First-principles data

At the r2SCAN+rVV10 level, S3 Se1 Sn1 Zr1 [Pmn2₁] shows a theoretical lowest direct bandgap including spin-orbit interaction of 0.82 eV.